| compound | space group | functional | remark | result |
|---|---|---|---|---|
| Fe6NiPtN2 | Fm-3m | DFT (r2SCAN) | - | transverse acoustic velocity v_T in polycrystalline form 2.623 km s⁻¹; Debye temperature from elastic constants 394.1 K |
| CrMo₂Nb₃C₄N₂ | C2/m | PET-OMat-S (machine-learned potential) | not the ground state | transverse acoustic velocity v_T in polycrystalline form 4.383 km s⁻¹; Debye temperature from elastic constants 656.3 K |
| Cd₂Mg₂Te₃Se | C2 | DFT (r2SCAN) | - | transverse acoustic velocity v_T in polycrystalline form 1.753 km s⁻¹; Debye temperature from elastic constants 183.5 K |
| AuAgMg₂O₄ | Cmmm | SevenNet-0 (machine-learned potential) | - | transverse acoustic velocity v_T in polycrystalline form 2.224 km s⁻¹; Debye temperature from elastic constants 320.9 K |
| Mg5Zr2Ta2 | Immm | DFT (r2SCAN) | - | transverse acoustic velocity v_T in polycrystalline form 2.758 km s⁻¹; Debye temperature from elastic constants 328.0 K |
| TiAgCuMgS₄ | I4̄ | DFT (PBEsol) | - | transverse acoustic velocity v_T in polycrystalline form 2.022 km s⁻¹; Debye temperature from elastic constants 248.9 K |
| Ga₃Al₃Ag₂Ca₂ | C2 | PET-MAD-S 1.6 (machine-learned potential) | - | transverse acoustic velocity v_T in polycrystalline form 2.711 km s⁻¹; Debye temperature from elastic constants 331.1 K |
| BaPt2CuAu2 | Cccm | PET-OMAD-S (machine-learned potential) | - | transverse acoustic velocity v_T in polycrystalline form 1.752 km s⁻¹; Debye temperature from elastic constants 218.0 K |
| GaInNi₆N | F4̄3m | MACE-MPA-0 (machine-learned potential) | - | transverse acoustic velocity v_T in polycrystalline form 2.417 km s⁻¹; Debye temperature from elastic constants 356.5 K |
| Ni₁₀TiTa | C2/m | EAM (force field) | - | transverse acoustic velocity v_T in polycrystalline form 2.836 km s⁻¹; Debye temperature from elastic constants 416.5 K |
| HgZnCd₄Te₆ | P1 | PET-OMAD-S (machine-learned potential) | - | transverse acoustic velocity v_T in polycrystalline form 1.538 km s⁻¹; Debye temperature from elastic constants 160.0 K |
| Ni₁₆Rh₃IrW₄ | P4̄3m | MACE-MPA-0 (machine-learned potential) | - | transverse acoustic velocity v_T in polycrystalline form 3.285 km s⁻¹; Debye temperature from elastic constants 477.2 K |
| Rh₂AgIr₄ | Amm2 | PET-OMat-S (machine-learned potential) | - | transverse acoustic velocity v_T in polycrystalline form 2.634 km s⁻¹; Debye temperature from elastic constants 356.2 K |
| Cu₂Sr₃BaSi₄O₁₄ | Cm | DFT (r2SCAN) | - | transverse acoustic velocity v_T in polycrystalline form 3.252 km s⁻¹; Debye temperature from elastic constants 446.4 K |
| NaAgZnSnS4 | I-4 | MACE-MPA-0+D3(BJ) (machine-learned potential) | - | transverse acoustic velocity v_T in polycrystalline form 1.690 km s⁻¹; Debye temperature from elastic constants 198.7 K |
| NaLi5Te2F2 | I4/mmm | DFT (PBEsol) | - | transverse acoustic velocity v_T in polycrystalline form 2.755 km s⁻¹; Debye temperature from elastic constants 363.2 K |
| AgLiCs₂Br₂Cl₂ | Pmm2 | DFT (PBEsol) | - | transverse acoustic velocity v_T in polycrystalline form 1.154 km s⁻¹; Debye temperature from elastic constants 123.0 K; hole eff. mass (directional harmonic avg.) 1.219 m_e |
| Co₂Fe₂Ge | R3̄m | DFT (PBEsol) | - | transverse acoustic velocity v_T in polycrystalline form 3.177 km s⁻¹; Debye temperature from elastic constants 473.2 K |
| W₄V₂Hf₃ | Immm | PET-MAD-S 1.6 (machine-learned potential) | - | transverse acoustic velocity v_T in polycrystalline form 2.099 km s⁻¹; Debye temperature from elastic constants 271.2 K |
| Ag3AuSb4Te4 | Cm | PET-OMat-S (machine-learned potential) | - | transverse acoustic velocity v_T in polycrystalline form 1.398 km s⁻¹; Debye temperature from elastic constants 150.6 K |
| Mo₄Ti₃HfN₄ | I4mm | DFT (r2SCAN) | - | transverse acoustic velocity v_T in polycrystalline form 4.064 km s⁻¹; Debye temperature from elastic constants 585.3 K |
| Bi₅Pd₂Zr₄Sb | Fmm2 | PET-OMat-S (machine-learned potential) | - | transverse acoustic velocity v_T in polycrystalline form 1.691 km s⁻¹; Debye temperature from elastic constants 195.7 K |
| MoW2Mn6Si3 | C2/m | HSEsol | - | transverse acoustic velocity v_T in polycrystalline form 4.234 km s⁻¹; Debye temperature from elastic constants 619.2 K |
| CdK₂GeSeS₃ | Cm | PET-OMat-S (machine-learned potential) | - | transverse acoustic velocity v_T in polycrystalline form 1.777 km s⁻¹; Debye temperature from elastic constants 197.4 K |
| Co₈Mn₄VTa₃ | Pm3̄m | MACE-MPA-0 (machine-learned potential) | - | transverse acoustic velocity v_T in polycrystalline form 2.239 km s⁻¹; Debye temperature from elastic constants 320.2 K |
| Ni₆Ti₃Hf₂Mg | Immm | MACE-MPA-0 (machine-learned potential) | - | transverse acoustic velocity v_T in polycrystalline form 2.165 km s⁻¹; Debye temperature from elastic constants 296.2 K |
| PdLa₄PSe₂ | P2/m | hybrid DFT (HSE06) | - | transverse acoustic velocity v_T in polycrystalline form 2.253 km s⁻¹; Debye temperature from elastic constants 246.5 K |
| Ti4Ir2Co4NiPtAl4 | I-42m | PET-OMat-S (machine-learned potential) | - | transverse acoustic velocity v_T in polycrystalline form 2.501 km s⁻¹; Debye temperature from elastic constants 352.0 K |
| Pb₂SiGe₇ | Imm2 | PET-OMAD-S (machine-learned potential) | - | transverse acoustic velocity v_T in polycrystalline form 2.112 km s⁻¹; Debye temperature from elastic constants 237.6 K |
| BaY2SeS2 | C2/m | SevenNet-l3i5 (machine-learned potential) | - | transverse acoustic velocity v_T in polycrystalline form 2.503 km s⁻¹; Debye temperature from elastic constants 282.7 K |
| Al₂GaIn₃P₆ | Cm | PET-OMAD-S (machine-learned potential) | - | transverse acoustic velocity v_T in polycrystalline form 2.950 km s⁻¹; Debye temperature from elastic constants 346.1 K |
| Co₆Fe₂Sc₃Zr₅ | C2 | MACE-MPA-0 (machine-learned potential) | - | transverse acoustic velocity v_T in polycrystalline form 2.696 km s⁻¹; Debye temperature from elastic constants 358.1 K |